Computed values

optB86b-vdW on r2SCAN geometries predicts that vacancy-assisted Cu migration in nickel disilicide (space group Fm-3m, #225) (on Ni's site, paired with a vacancy of Ni, rich limits set by the pure elements or spontaneous vacancies, ignoring other compounds) (remark: the same calculation in r2SCAN missed its lab check; an upper bound; diffusion in real samples may be far faster) has an Ea for diffusion, equilibrium cv, Ni-rich of 5.02 eV and an Ea for diffusion, equilibrium cv, Si-rich of 4.04 eV. optB86b-vdW on r2SCAN geometries gives vacancy-assisted W migration in molybdenum phosphide (space group P-6m2, #187) (on Mo's site, paired with a vacancy of Mo, rich limits set by the pure elements or spontaneous vacancies, ignoring other compounds) (remark: the same calculation in r2SCAN missed its lab check; a structure wasn't relaxed in its final electronic state; diffusion in real samples may be far faster) an Ea for diffusion, equilibrium cv, Mo-rich of 6.45 eV and an Ea for diffusion, equilibrium cv, P-rich of 5.08 eV. r²SCAN predicts that V migration by the vacancy mechanism in RuAl (space group Pm-3m) (starting from V on Ru's site and a vacancy of Ru, whose lowest pair has V moved to Al's site, rich limits set by the pure elements or spontaneous vacancies, ignoring other compounds) (remark: this method missed its lab check; an upper bound; diffusion in real samples may be far faster) has an Ea for diffusion, equilibrium cv, Ru-rich of 3.25 eV and an Ea for diffusion, equilibrium cv, Al-rich of 1.83 eV. PBEsol on r2SCAN geometries gives vacancy-assisted Zr migration in RuTi (space group Pm-3m, #221) (on Ti's site, paired with a vacancy of Ti, rich limits set by the pure elements or spontaneous vacancies, ignoring other compounds) (remark: the same calculation in r2SCAN missed its lab check; an upper bound; diffusion in real samples may be far faster) an Ea for diffusion, equilibrium cv, Ru-rich of 4.64 eV and an Ea for diffusion, equilibrium cv, Ti-rich of 6.15 eV.